{"formula": "Pb5S4Se", "sg": "C2/m", "xc": "PBE", "remark": "doubtful", "hole mass (harmonic mean over directions) [m_e]": 0.144}
{"formula": "Ti2C", "sg": "Fd-3m", "case": "(001) surface, 4.3 Å film", "xc": "PBE", "density of states within about 0.2 eV of the Fermi level [states/eV per atom]": 0.623}
{"formula": "titanium vanadium cobalt nitride TiVCo₆N₂", "sg": "Fm3̄m, cubic", "xc": "LDA", "remark": "doubtful: it includes the strain energy of another functional's geometry", "formation energy [eV per atom]": -0.33}
{"formula": "sulvanite-type copper niobium sulfide", "case": "neutral Nb vacancy (V_Nb), supercell size: 32 atoms", "xc": "PBEsol", "mean outward shift of the defect site's first shell of neighbours [Å]": -0.146, "largest shift of a host atom [Å]": 0.155}
{"formula": "intermetallic Ti₅Nb", "sg": "P6/mmm, hexagonal", "case": "Ti-site Sc (Sc_Ti) (14-fold site), substitution level 1/30", "xc": "r²SCAN", "lattice constant a [Å]": 4.622, "lattice constant c [Å]": 5.653, "mean distance from the doped site to its 14 nearest neighbours [Å]": 3.037, "change in volume per atom [%]": 0.939}
{"formula": "ordered ZrSnS₁.₅Se₂.₅", "sg": "P1, triclinic", "case": "neutral Sn vacancy (V_Sn) (next to 1 S and 5 Se), supercell size: 24 atoms", "xc": "PBE+D3(BJ)", "mean outward shift of the defect site's first shell of neighbours [Å]": -0.337, "largest shift of a host atom [Å]": 1.103}
{"formula": "3R-tungsten disulfide", "sg": "R3m, rhombohedral", "case": "two-dimensional crystal, layer count 2", "xc": "HSE06@PBE", "remark": "doubtful", "electron affinity [eV]": 3.51}
{"formula": "ordered W₀.₇₅Mo₀.₂₅Se₁.₅Te₀.₅", "sg": "Pm, monoclinic", "case": "neutral Se on the Te site (Se_Te) (next to 3 W), supercell size: 24 atoms", "xc": "PBE0", "calculated widest gap near the Fermi level [eV]": 1.950, "calculated gap between filled and empty levels [eV]": 1.950}
{"formula": "Ge1 Si5 W3", "sg": "Fmm2, orthorhombic", "case": "(010) facet, 20.7 Å thick layer", "xc": "r²SCAN", "remark": "doubtful: it includes the strain energy of another functional's geometry", "surface energy [J/m²]": 2.47}
{"formula": "NaCl-type indium arsenide", "xc": "LDA", "remark": "doubtful: it includes the strain energy of another functional's geometry", "formation energy [eV per atom]": -0.05, "measured": "InAs (F-43m): formation enthalpy = -58.6 kJ/mol, or -0.304 eV/atom (298 K)"}
{"formula": "I1 Li1 O1 Pb1", "sg": "C2/m, monoclinic", "case": "(010) facet, 4.1 Å thick layer", "xc": "PBE", "mean distance to the nearest neighbour [Å]": 2.113, "distance between the film's outermost nuclei [Å]": 2.027, "shortest distance between two atoms [Å]": 1.769}
{"formula": "intermetallic Ti₈Mn₄Be₃Os", "sg": "Pm3̄m, cubic", "xc": "PET-OMat-S (machine-learned potential)", "shear modulus (Hill average) [GPa]": 64.98, "Young's modulus (Hill average) [GPa]": 171.0, "highest zone-centre vibration of the computed cell [cm⁻¹]": 458.9, "energy of mixing from Ti2MnOs and Ti2MnBe in the Fm-3m structure [meV/atom]": 10.31, "Poisson's ratio (Hill average)": 0.316, "longitudinal speed of sound in a polycrystal [km/s]": 6.151}
{"formula": "Bi1 Fe1 O6 Ru1 Ti1", "sg": "R3, rhombohedral", "xc": "PW91", "magnetic moment [μB per atom]": 0.50}
{"formula": "Nb4CN4", "sg": "I4/m", "xc": "PBE", "formation energy [eV per atom]": -0.89}
{"formula": "intermetallic TiTaAl₄", "sg": "Amm2, orthorhombic", "case": "Al-site Zn (Zn_Al) (site 4 of 4), substitution level 1/24", "xc": "PBEsol", "density of states within about 0.4 eV of the Fermi level [states/eV per atom]": 0.428}
{"formula": "In3PAsSb", "sg": "Cm", "case": "neutral Sb-on-As antisite, 36-atom cell, from the pure elements", "xc": "r²SCAN", "remark": "doubtful: it includes the strain energy of another functional's geometry", "formation energy [eV]": 0.46}
{"formula": "Pb3 S1 Se1 Te1", "sg": "P3m1, trigonal", "xc": "r²SCAN", "remark": "doubtful: it includes the strain energy of another functional's geometry", "formation energy [eV per atom]": -0.61}
{"formula": "ordered In₀.₈Ga₀.₂Sb₀.₆As₀.₄", "sg": "Cm, monoclinic", "xc": "PBEsol", "mean distance from Sb to its 4 nearest neighbours [Å]": 2.771, "mean distance from As to its 4 nearest neighbours [Å]": 2.634}
{"formula": "hafnium zirconium sulfide Hf₂ZrS₆", "sg": "P3̄1m, trigonal", "case": "two-dimensional crystal, layer count 2", "xc": "PBE+D3(BJ)", "electron affinity [eV]": 5.26}
{"formula": "molybdenum", "case": "(111) slab, roughly 8 angstroms thick", "xc": "AM05", "work function [eV]": 3.97}
{"formula": "lithium strontium titanium hydride LiSrTiH₆", "sg": "F4̄3m, cubic", "case": "Ti-site vanadium, substitution level 1/4", "xc": "HSE03", "calculated gap between filled and empty levels [eV]": 1.076, "net spin moment of the cell [μB]": 5, "largest spin moment on one atom [μB]": 1.870}
{"formula": "Na3Ta2NbO9", "sg": "P-3m1", "xc": "MACE-MPA-0 (machine-learned potential)", "volume [Å³ per atom]": 12.7}
{"formula": "indium scandium aluminum nitride In₂Sc₃AlN₆", "sg": "Cm, monoclinic", "xc": "SevenNet-l3i5 (machine-learned potential)", "volume [Å³ per atom]": 14.2}
{"formula": "Si2CGe", "sg": "R3m", "case": "(11-20) surface, 8.4 Å film", "xc": "PBEsol", "surface energy [J/m²]": 0.63}